amorphous Ta3N5, reaction Ta-N + H2 → Ta-H + H-N of one molecule with one Ta-N bond, at one 2.2 Å bond picked for a low transition state, with the attacked Ta bonded to 6 N, and the leaving N to 4 Ta at angles of 96°, 98° and 160° to the bond, at the transition state / r²SCAN+rVV10 (remark: a learned potential made the glass; the attacked bond doesn't fully break) / imaginary wavenumber with the rest of the glass held still 950 cm-1 / distance from the attacked Ta to the leaving N 2.33 Å / distance from the attacked Ta to the molecule's attacking H 2.10 Å / distance from the molecule's attacking H to the transferred H 0.94 Å / distance from the leaving N to the transferred H 1.42 Å
Ga2O3 glass, reaction Ga-O + NH3 → Ga-NH2 + H-O of one molecule with one Ga-O bond, transition-state structure, one representative bond of initial length 1.84 Å between the attacked Ga (bound to 4 O) and the departing O (bound to 3 Ga, at 114° and 114° to the bond) / r²SCAN+rVV10 (remark: a learned potential made the glass; other bonds change too; the attacked bond doesn't fully break) / imaginary wavenumber with the rest of the glass held still 910 cm-1 / distance from the attacked Ga to the leaving O 1.87 Å / distance from the attacked Ga to the molecule's N 2.34 Å / distance from the molecule's N to the transferred H 1.43 Å / distance from the leaving O to the transferred H 1.13 Å
silicon-rich hydrogenated amorphous silicon nitride (SiN:H) with 13% H (modelled as Si52N56H16), reaction Si-Si + NH3 → Si-NH2 + H-Si of one molecule with one Si-Si bond, at one 2.37 Å bond picked as typical, with the attacked Si bonded to 2 N and 2 Si, and the leaving Si to 1 H, 2 N and 1 Si at angles of 100°, 114° and 119° to the bond, at the transition state / r²SCAN+rVV10 (remark: the glass is a bond-switching model; other bonds change too; the highest of 2 saddles; a higher saddle may lie on the way) / imaginary wavenumber with the rest of the glass held still 1185 cm-1 / distance from the attacked Si to the leaving Si 3.86 Å / distance from the attacked Si to the molecule's N 1.81 Å / distance from the molecule's N to the transferred H 2.67 Å / distance from the leaving Si to the transferred H 1.70 Å